DFT results

With RPBE//rev-vdW-DF2, we obtain for CH2CHCHCH2(a) → CH2CHCHCH(a) + H(a) on the Al-terminated (10-11) face of Ni2Al3 an activation barrier relative to the adsorbed reactant of 1.90 eV and an ETS relative to the gas-phase reactant of 0.21 eV.
With r2SCAN molecular dynamics, we obtain for one impact of a neutral 75 eV Ar atom on F-modified Si(100) (13.5 F nm⁻² added to the bare p(2×2) buckled-dimer reconstruction) (θi = 0°, aim point 0.1 Å off the centre of the largest gap between the top atoms, impact parameters 1.44 Å to F (0.5 Å below the top) and 0.89 Å to Si (3.5 Å below the top), T = 0 K) (remark: not checked against measurements; the slab is thin for this impact; one trajectory, not a mean) a relaxed depth of the Ar that stays, relative to the highest host atom, positive downward of 4.1 angstrom, a distance from the Ar that stays to the nearest Si atom (after relaxing) of 2.86 Å, a number of original slab bonds still broken between the remaining atoms after relaxation of 8 and a number of new bonds in the slab between the atoms that remain, after relaxing of 7.
Calculations on an In atom (bonded to 4 O and 1 H; to 5 O without the defect; 1.89 Å from the defect) at an O vacancy holding one H (charge +1; as H on metal; the missing O was bonded to 2 In and 1 Zn; nearest metals Zn at 1.8 Å, In at 2.0 Å, In at 2.3 Å, In at 3.2 Å and Zn at 3.5 Å) in amorphous oxide of In and Zn in the atomic ratio 1:2 with HSE06 on r2SCAN geometries (remark: such values missed their lab check, which had only other elements; a learned potential made the glass) yield a ¹¹⁵In quadrupolar coupling constant C_Q of -82 MHz.
Calculations on Ca/Ta co-doped tetragonal HfO2 (P42/nmc) with 6.25% Ca and 12.5% Ta on the cation sites (zero pressure, one Hf26Ta4Ca2O64 SQS) with r2SCAN+rVV10 (remark: the tetragonal cell is distorted, and is tetragonal only on average) yield an ECN(O) of 3.0 and a d_mean(O), bond length of 2.104 angstrom.